ScGaS$_{3}$(0 0 1) (Pnma) / r²SCAN+rVV10 / E$_{vac}$ − E$_{VBM}$: 6.41 eV
Y$_{4}$O$_{3}$(O$_{2}$)$_{3}$(0 0 1) (C2/m) / r²SCAN+rVV10 / E$_{vac}$ − E$_{VBM}$: 6.18 eV
Ba$_{8}$Hf$_{3}$Sb$_{4}$O$_{24}$(0 1 0) (Cmmm) / r²SCAN / E$_{vac}$ − E$_{VBM}$: 5.01 eV
YAl3C3 (Pbca), (010) surface / r²SCAN / E$_{vac}$ − E$_{VBM}$: 3.96 eV
ThHf$_{2}$N$_{4}$(1 3 0) (Cmcm) / r²SCAN / E$_{vac}$ − E$_{VBM}$: 3.39 eV
GaAl$_{2}$P$_{3}$(0 1 0) (Cc) / r²SCAN / E$_{vac}$ − E$_{VBM}$: 5.86 eV
CsRbGdLuO$_{4}$(1 0 0) (Pmma) / r²SCAN+rVV10 / E$_{vac}$ − E$_{VBM}$: 1.61 eV
RuTeSe (Pbca), (001) surface / r²SCAN / E$_{vac}$ − E$_{VBM}$: 4.99 eV
keatite silica(1 0 1) / r²SCAN / E$_{vac}$ − E$_{VBM}$: 6.98 eV [measured: SiO2 (amorphous): ionisation energy = 9.4 eV]
ZnBe(CN$_{2}$)$_{2}$(1 1 0) (I2$_{1}$2$_{1}$2$_{1}$) / r²SCAN / E$_{vac}$ − E$_{VBM}$: 6.73 eV
Ir$_{2}$Si$_{2}$O$_{7}$(2 0 $\bar{1}$) (C2/m) / r²SCAN / E$_{vac}$ − E$_{VBM}$: 5.91 eV
LiAl5Te8 (P-42m), (001) surface / r²SCAN / E$_{vac}$ − E$_{VBM}$: 4.08 eV
zinc orthoperiodate(0001) (R$\bar{3}$) / r²SCAN / E$_{vac}$ − E$_{VBM}$: 7.28 eV
Mg$_{2}$SnTe$_{4}$(1 0 0) (I$\bar{4}$) / r²SCAN+rVV10 / E$_{vac}$ − E$_{VBM}$: 5.49 eV
Bi$_{10}$PdO$_{9}$Br$_{10}$(0 0 1) (P$\bar{4}$) / r²SCAN+rVV10 / E$_{vac}$ − E$_{VBM}$: 5.97 eV
GaSi3C3N (R3m), (11-20) surface / r²SCAN / E$_{vac}$ − E$_{VBM}$: 5.27 eV